First-principles data

crystal & space group & system & theory & remark & result \\
\hline
alpha-quartz SiO$_{2}$ & - & complex formed by an interstitial Li atom and a B-for-Si substitution (Li$_{i}$–B$_{Si}$), charge -1, spin 1/2, about C1 symmetry, nucleus: O with 2 Si at 1.60 to 1.66 Å, 1.66 Å from the atom with the most spin & PBEsol on HSE06 geometries & this charge is never the stable one & ¹⁷O isotropic hyperfine coupling constant -20.7 MHz; ¹⁷O dipolar hyperfine coupling T (A∥ = a$_{iso}$ + 2T) -1.94 MHz; oxygen-17 quadrupole coupling constant (QCC) -5.23 MHz; spin-up minus spin-down electron count in the atom's Voronoi cell 0.017 electrons \\
the sublimation 1/2 In2(C8H15N2)2(Et)4(s) → InC12H25N2(g) (C8H15N2 has SMILES CCC(C)N=C1CCC[N-]1) & - & molecular crystal, space group P21/c, 2 formula units per primitive cell, hypothetical packing copied from the Al analogue & r2SCAN-D4//rev-vdW-DF2 & the same calculation in rev-vdW-DF2 missed its lab check on differences between like compounds; the real compound may be bridged, and far less volatile & electronic sublimation energy (no vibrational corrections) 111.9 kJ mol⁻¹; latent heat of sublimation at 298 K, estimated by subtracting 2RT from the static energy 107.0 kJ mol⁻¹ \\
diamond (C) & - & complex formed by Be on a lattice site and Be on a lattice site (Be$_{C}$–Be$_{C}$), in its lowest form at each charge & r²SCAN & - & relaxation volume in charge state -1 with the Fermi level at the valence band maximum 7.2 Å3; V$_{rel}$ (q = -1, E$_{F}$ = CBM) 6.3 Å3; (dE_f/dε_∥)_min over orientations, (001) biaxial strain, tension positive, q = -1, E$_{F}$ = E$_{VBM}$ -387 meV/%; biaxial strain coefficient of the defect formation energy ((001) plane, tensile positive), highest value over all orientations, charge state -1, Fermi energy at the valence-band edge -346 meV/%; strain derivative of the defect formation energy for uniaxial stress along [110] (tensile strain positive), charge state -1, E$_{F}$ at the VBM, minimum over defect orientations -303 meV/%; formation energy change per unit tensile strain under [110] uniaxial stress, highest value over orientations, q = -1, E$_{F}$ at the valence band maximum -79 meV/% \\
bixbyite In$_{2}$O$_{3}$ & Ia-3 & complex formed by a Ga-for-In substitution and an Al-for-In substitution (Ga$_{In}$–Al$_{In}$), charge +1, spin 1/2, on the In site with 6 O at a mean 2.18 Å and the In site with 6 O at a mean 2.19 Å, about C1 symmetry, nucleus: O with 4 In at 2.12 to 2.27 Å, 2.71 Å from the atom with the most spin & HSE & - & ¹⁷O isotropic hyperfine coupling constant -8.11 MHz; ¹⁷O dipolar hyperfine coupling T (A∥ = a$_{iso}$ + 2T) -10.5 MHz; oxygen-17 quadrupole coupling constant (QCC) -1.43 MHz; electric field gradient asymmetry parameter 0.66; spin-up minus spin-down electron count in the atom's Voronoi cell 0.057 electrons; s-orbital spin population in the atom's PAW sphere 0.002 electrons \\
LiF(100) facet & - & ligand transfer F* + SiCl2(CH3)2 → Cl* + SiFCl(CH3)2, which hands Cl to a top Li atom (originally bonded to 5 F), 1.18 nm² cell & transition-state theory on ωB97M-V//r2SCAN+rVV10 & r2SCAN+rVV10 missed its lab check on barriers; a lower path may exist; the products lie above the transition state & log10 of the surface reaction rate constant in s⁻¹ at 150 °C, from the adsorbed state 1.8; log10 of the surface reaction rate constant in s⁻¹ at 250 °C, from the adsorbed state 3.9; log10 of the surface reaction rate constant in s⁻¹ at 350 °C, from the adsorbed state 5.3 \\
hydroxylated α-Al2O3(0001), with 15.3 bridging OH per nm² & - & band of the rock of CH3 bonded to C (mixed with the bend of OH bonded to two Al; 5 modes per cell) at the reacting site after the step Ru(dmbd)(CO)3 → Ru(dmbd)(CO)2* + CO (dmbd = 2,3-dimethylbutadiene), 1.4 nm² cell & r2SCAN+rVV10 & the product may have lower forms & contrib. of named motion to band 51 % \\
monoclinic ZrO$_{2}$ & P2$_{1}$/c & vanadium-for-Zr substitution, charge -2, spin 3/2, about C1 symmetry & HSE & - & integrated spin density summed over all O sites 0.24 electrons; integrated spin density summed over all V sites 2.69 electrons; integrated spin density summed over all Zr sites 0.07 electrons \\
reaction Co(CO)$_{3}$(NO)* → Co(CO)$_{3}$* + NO* on the Co/Si termination of CoSi(100) precovered by N(CH$_{3}$)$_{2}$ at 2.6 per nm² & - & 1.17 nm² cell & RPBE//rev-vdW-DF2 & the layer rearranges into a higher form than its reference, and a lower one may exist; no saddle, as the path falls straight to the products; the top lies below the separated reactants or products & top of the proposed energy profile, with the gas-phase reactant as the zero of energy 0.02 eV \\